At the DFT (LDA) level, Tl<sub>2</sub>PdF<sub>3</sub>Br (Amm2, No. 38) shows a calculated band gap of 0.99 eV.

At the HSEsol level, Ta<sub>6</sub>Pt<sub>7</sub> (R-3m, No. 166) shows a calculated band gap of 0.00 eV.

At the HSE12s level, Mn<sub>7</sub>CuN<sub>2</sub> (P4/mmm, No. 123) shows a calculated band gap of 0.00 eV.

At the HSE06+D3 level, CCl<sub>3</sub>F<sub>3</sub>Ge (C2/m, No. 12) (fixed CCl<sub>3</sub>F<sub>3</sub>Si cell) shows a calculated band gap of 6.41 eV.